DFT results

Compound & Symmetry & Functional & Mean distance from the N site to its 4 nearest neighbours [Å] \\
\hline
InGa$_3$N$_3$As & Cm, monoclinic & DFT-PBEsol & 2.069 \\